Simulation summary

Compound, Symmetry, Case, Functional, Result, experiment
YPt3B (101) surface, "P4mm, #99", "top layer YPt, then B and, on the other side, top layer Pt, then Pt and B", r²SCAN, mean surface energy 1.94 J/m²; mean tensile surface stress averaged over directions 1.4 N/m, -
TbTc2 (0001) surface, "P6_3/mmc, #194", "top layer Tc, then Tb and, on the other side, top layer Tb, then 3 Tc", r²SCAN, mean surface energy 1.95 J/m²; mean tensile surface stress averaged over directions 2.8 N/m, -
BaMg4Ge3, P4/mmm, "(100) surface, ending in BaMg2Ge over Mg2Ge2 and, on the other side, ending in Mg2Ge2 over BaMg2Ge", r²SCAN, mean surface energy 0.98 J/m²; mean tensile surface stress averaged over directions 0.5 N/m, -
La15GdO24, C2, "(001) surface, ending in La3GdO6 over LaO2 and, on the other side, ending in LaO2 over O", r²SCAN, mean surface energy 0.94 J/m²; filled surface states above valence top 0.30 eV; empty surface states below conduction bottom 0.40 eV; mean tensile surface stress averaged over directions 0.1 N/m, -
SrMn7O12 (211) surface, "Im-3, #204", "top layer O, then SrMn (out of SrMn3), O, O and O and, on the other side, top layer O, then 2 Mn (out of SrMn3) and O", r²SCAN, mean surface energy 1.33 J/m²; mean tensile surface stress averaged over directions 1.2 N/m, -
Ba6IrO2 (310) surface, "C2/c, #15", "top layer half a plane of Ba, then Ba, Ba, Ir, Ir and Ba and, on the other side, top layer Ba, then Ba, O, Ba, O, half a plane of Ba and 2 Ba", r²SCAN+rVV10, mean surface energy 0.29 J/m²; mean tensile surface stress averaged over directions 0.1 N/m, -
ordered ZnSnAs1.5P0.5 (001) surface, "C2, #5", "top layer As, then Zn and, on the other side, top layer Zn, then As", r²SCAN+rVV10, mean surface energy 0.96 J/m²; mean tensile surface stress averaged over directions 1.2 N/m, -
CuAuGa2O4, P-6m2, "(10-12) surface, ending in half a plane of O over CuO and, on the other side, ending in half a plane of O over AuO", r²SCAN, mean surface energy 1.40 J/m²; empty surface states below conduction bottom 0.21 eV; mean tensile surface stress averaged over directions 1.0 N/m, -
ordered AgInSe1.5S0.5 (20-1) surface, "C2, #5", "top layer Ag, then S and, on the other side, top layer Se, then In, Se and In", r²SCAN+rVV10, mean surface energy 0.49 J/m²; mean tensile surface stress averaged over directions 0.0 N/m, -
LaPd2Al2, P4/nmm, "(001) surface, ending in La over Al and, on the other side, ending in Pd over 2 Al", r²SCAN, mean surface energy 1.42 J/m²; mean tensile surface stress averaged over directions 0.5 N/m, -
HgInAsSe, R3m, "(0001) surface, ending in half a plane of Hg over As and, on the other side, ending in half a plane of Hg over Se", r²SCAN+rVV10, mean surface energy 0.79 J/m²; mean tensile surface stress averaged over directions 0.7 N/m, -
Sr2Pt2Ge, Fdd2, "(111) surface, ending in Sr over Ge and, on the other side, ending in SrPt over Sr", r²SCAN, mean surface energy 0.78 J/m²; mean tensile surface stress averaged over directions 1.5 N/m, -
SrAu2Al2 (001) surface, "P4/nmm, #129", "top layer Al, then 2 Au and, on the other side, top layer Sr, then Au", r²SCAN, mean surface energy 1.04 J/m²; mean tensile surface stress averaged over directions 0.3 N/m, -
14H-SiC, P3m1, "(10-10) surface, ending in SiC (out of Si5C5) over Si3C3 (out of Si5C5) and Si4C4 and, on the other side, ending in Si2C2 (out of Si5C5) over Si4C4 (out of Si5C5) and Si4C4", r²SCAN, mean surface energy 3.76 J/m²; mean tensile surface stress averaged over directions -0.9 N/m, SiC (phase not stated): mean surface energy 2.8 J/m² (ceramic)
GeVO2 (10-11) surface, "R-3m, #166", "top layer Ge, then O and, on the other side, top layer O, then V", r²SCAN, mean surface energy 0.85 J/m²; mean tensile surface stress averaged over directions -0.5 N/m, -
Y3ScO6 (10-11) surface, "R-3, #148", "top layer half a plane of Y, then O and O and, on the other side, top layer half a plane of Y, then O", r²SCAN, mean surface energy 1.50 J/m²; filled surface states above valence top 0.70 eV; empty surface states below conduction bottom 1.11 eV; mean tensile surface stress averaged over directions 1.2 N/m, -
Ag2BeSnSe4, I-4, "(110) surface, ending in AgBeSe2 over Se and, on the other side, ending in Se over AgSn", r²SCAN+rVV10, mean surface energy 0.61 J/m²; mean tensile surface stress averaged over directions 0.6 N/m, -
Ag3P11 (11-1) surface, "Cm, #8", "top layer half a plane of Ag, then AgP and, on the other side, top layer half a plane of Ag, then P", r²SCAN, mean surface energy 0.49 J/m²; mean tensile surface stress averaged over directions 0.3 N/m, -
Sn4Te5, P-3m1, "(10-10) surface, ending in Sn2Te over SnTe2 and, on the other side, ending in SnTe2 over SnTe2", r²SCAN+rVV10, mean surface energy 0.49 J/m²; mean tensile surface stress averaged over directions 0.3 N/m, -
YRh4Ga2Al (0001) surface, "R-3m, #166", "top layer Rh, then Ga and, on the other side, top layer Y, then Rh", r²SCAN, mean surface energy 1.59 J/m²; mean tensile surface stress averaged over directions 3.2 N/m, -
Cu2CdSnTe2S2, Fmm2, "(111) surface, ending in half a plane of Cd over S and, on the other side, ending in half a plane of Cd over Te", r²SCAN+rVV10, mean surface energy 0.50 J/m²; mean tensile surface stress averaged over directions 0.6 N/m, -
Mg2Cu3Si, P63/mmc, "(0001) surface, ending in 3 Cu over Mg and, on the other side, ending in Mg over Si", r²SCAN, mean surface energy 1.51 J/m²; mean tensile surface stress averaged over directions 1.2 N/m, -
Sr2GdSbO6 (001) surface, "P2_1/c, #14", "top layer O, then 2 Sr and, on the other side, top layer 2 O, then GdSb", r²SCAN, mean surface energy 1.18 J/m²; filled surface states above valence top 0.42 eV; empty surface states below conduction bottom 1.31 eV; mean tensile surface stress averaged over directions 1.0 N/m, -
Dy4MgRh, F-43m, "(100) surface, ending in 2 Rh over 2 Dy and, on the other side, ending in 2 Mg over Dy", r²SCAN, mean surface energy 1.16 J/m²; mean tensile surface stress averaged over directions 0.4 N/m, -